Calculated properties

We ran rSCAN on InAlBi2 (space group P-4m2) and found that its V/N is 35.6 Å³ per atom.

We ran PBE on CoRu₃Si₄ (space group Pm, #6) (-1.5% uniaxial strain along [100]) and found that its electronic density of states near the Fermi level (within about 0.2 eV) is 0.640 states/eV per atom, its spin polarisation in the vicinity of the Fermi level is -4.73 %, its maximum site-projected spin moment is 0.492 μB, its elastic strain energy is 2.792 meV per atom and its tension-positive uniaxial stress is -4.396 GPa.